Simulation summary

Formula	Case	Functional	Remark	Result
self-diffusion along the Σ9 (114) symmetric [11̄0] tilt boundary of an fcc Rh bicrystal	-	DFT (PBEsol)	the same calculation in r2SCAN missed its lab check	migration barrier of the Rh vacancy (along [1-10]) 0.98 eV; migration barrier of the Rh vacancy (along [22-1]) 1.42 eV; migration barrier of the Rh self-interstitial (along [1-10]) 0.09 eV; migration barrier of the Rh self-interstitial (along [22-1]) 0.39 eV
Rh self-diffusion along the coincidence interface of Rh(111) with TiN(001)	coincidence-site match of 16:11 surface cells, θ = 4.3°, TiN strain 2.4%, -0.8%	DFT (PBEsol)	the same calculation in r2SCAN missed its lab check; an idealized interface	migration barrier of the Rh vacancy (along [-101]) 1.07 eV; migration barrier of the Rh vacancy (along [1-21]) 1.07 eV; migration barrier of the Rh self-interstitial (along [-101]) 0.72 eV; migration barrier of the Rh self-interstitial (along [1-21]) 0.72 eV
Rh self-diffusion along the coincidence interface of Rh(111) with Ti(0001)	16:13 surface unit cells, twist angle 13.9°, in-plane strain in Ti of 1.6% and 1.6%	DFT (PBEsol)	the same calculation in r2SCAN missed its lab check; an idealized interface; metastable, as the host can rebuild around the defect; a lower path may exist	migration barrier of the Rh vacancy (along [-101]) 1.59 eV; migration barrier of the Rh vacancy (along [1-21]) 1.59 eV
Rh self-diffusion along the coincidence interface of Rh(111) with N-terminated WC-type TaN(0001)	matched at 16:13 surface cells, rotated by 13.9°, TaN strained by 1.5% and 1.5%	r2SCAN meta-GGA	this method missed its lab check; an idealized interface	migration barrier of the Rh vacancy (along [-101]) 1.57 eV; migration barrier of the Rh vacancy (along [1-21]) 1.57 eV
Rh self-diffusion along the coincidence interface of Rh(111) with bcc Ta(110)	6:5 surface unit cells, twist angle 19.5°, in-plane strain in Ta of -0.4% and -2.4%	r2SCAN meta-GGA	this method missed its lab check; an idealized interface; metastable, as the host can rebuild around the defect	migration barrier of the Rh vacancy (along [-101]) 1.54 eV; migration barrier of the Rh vacancy (along [1-21]) 1.57 eV
Rh self-diffusion along the coincidence interface of Rh(111) with N-terminated wurtzite AlN(000-1)	coincidence-site match of 4:3 surface cells, θ = 30°, AlN strain -0.1%, -0.1%	RPBE	the same calculation in r2SCAN missed its lab check; an idealized interface; may depend on the cell's width	migration barrier of the Rh vacancy (along [-101]) 1.49 eV; migration barrier of the Rh vacancy (along [1-21]) 1.49 eV; migration barrier of the Rh self-interstitial (along [-101]) 0.11 eV; migration barrier of the Rh self-interstitial (along [1-21]) 0.11 eV
Rh self-diffusion along the coincidence interface of Rh(111) with Si-terminated 3C-SiC(111)	coincidence-site match of 4:3 surface cells, θ = 30°, SiC strain 0.7%, 0.7%	RPBE	the same calculation in r2SCAN missed its lab check; an idealized interface; may depend on the cell's width	migration barrier of the Rh vacancy (along [-101]) 1.51 eV; migration barrier of the Rh vacancy (along [1-21]) 1.51 eV